Computed values

Crystal, Symmetry, System, Functional, Result
Mg₂AuZn₃, R3̄m, -, BLYP, ΔE_f -0.30 eV per atom
Sr₂TeBr₂, R3̄m, -, rev-vdW-DF2, ΔE_f -2.11 eV per atom
TaVPd₂, P4mm, -, r²SCAN, lowest zone-centre optic mode frequency (negative when imaginary) 129.8 1/cm
MoSi2-type Au₂Al, I4/mmm, ε_biax = +1% in the (110) plane, DFT-LDA, V/N 16.0 Å³/atom